Computed values

crystal	space group	case	functional	remark	highest Γ-point phonon frequency [cm⁻¹]
TaMnIrAl	F-43m, no. 216	-	PBEsol	without LO-TO splitting	318
Ir2Ag3	R-3m, no. 166	-	r2SCAN	without LO-TO splitting	181
Cd5Hg2S6Se	Imm2, no. 44	uniaxially strained by +2% along [100], zero transverse strain	r2SCAN	without LO-TO splitting	278
Ca2Rh2Hg	Immm, no. 71	-	PET-OMAD-S (machine-learned potential)	without LO-TO splitting	212
Hf2PdN	R-3m, no. 166	-	PET-OMat-S (machine-learned potential)	without LO-TO splitting	504
RuAl2	Fm-3m, no. 225	-	PBEsol	without LO-TO splitting	325
AlSc4InN6	P3m1, no. 156	-	PET-OMAD-S (machine-learned potential)	without LO-TO splitting	662
SrCu2Te2	I4/mmm, no. 139	-	PBEsol	without LO-TO splitting	146